DFT-HSE06 predicts that Ta incorporated on the Hf sublattice in HZO [Pc] (polar orthorhombic phase, Hf and Zr in alternate (001) planes, charge -2, spin 1/2, about C1 symmetry, nucleus: Ta with 6 O at 2.06 to 2.36 Å, part of the defect and with the most spin) (remark: transition-metal guests' couplings missed their lab check; this charge is never the stable one; the orbital term is left out, and may be large; the isotropic part lacks core polarization; in a test radical the isotropic part was over 25% off the all-electron value) has an anisotropic hf constant b(¹⁸¹Ta) (defined by A∥ = a + 2b) of 46.2 MHz.